We ran ωB97M-V//ωB97X-D3(BJ) on the vapor-phase conversion of Ga(C₂H₅)₃ and NH₂ into Ga(C₂H₄)(C₂H₅)₂ and NH₃ by an abstraction mechanism and found that its Eckart tunneling factor at the highest transition state (100 °C) is 1, its Eckart tunneling factor at the highest transition state (200 °C) is 1, its Eckart tunneling factor at the highest transition state (300 °C) is 1 and its Eckart tunneling factor at the highest transition state (400 °C) is 1. We ran r2SCAN on an O atom (bonded to 3 In and 1 Ga; 2.61 Å from the defect) at interstitial H (charge -1; as a hydroxyl; nearest metals Ga at 2.5 Å, In at 2.5 Å, In at 2.9 Å, In at 2.9 Å and Ga at 2.9 Å) in amorphous In-Ga oxide (In:Ga = 2:1) (remark: such values missed their lab check; a learned potential made the glass; metals trap two of the electrons, and in HSE06 such forms are almost never as stable as charge +1; includes a lasting rearrangement of the glass) and found that its quadrupole coupling C_Q of ¹⁷O is -2.18 MHz and its field-gradient asymmetry η is 0.55.